Computed values

Formula  Symmetry  Case  experiment  Theory  Remark  Result
Ca2ZrTiO6  Pmm2  -  -  SevenNet-l3i5 (machine-learned potential)  doubtful: it relaxed to a cell whose proportions differ from the given one's by over 8%  volume per atom 14.0 Å³/atom
cubic AlN  Fm-3m, cubic  at 3 GPa  AlN (wurtzite, P63mc) at ambient pressure: static permittivity = 9 (at 1 MHz)  PW91  -  εs 18.8
monoclinic MoTa2C3  C2/m, monoclinic  -  -  r²SCAN  -  shortest bond length from Ta to its first coordination sphere 2.184 angstrom; longest Ta bond length in the first coordination shell 2.262 angstrom
monoclinic Al5Zn4Au  Cm, monoclinic  -  -  GGA-PBEsol  -  D_calc 5.815 g/cm³; mean nearest-neighbour distance 2.579 angstrom; unit-cell parameter a 11.72 angstrom; lattice parameter b 3.985 angstrom; lattice constant c 8.488 angstrom; conventional unit cell angle β 121.2 degrees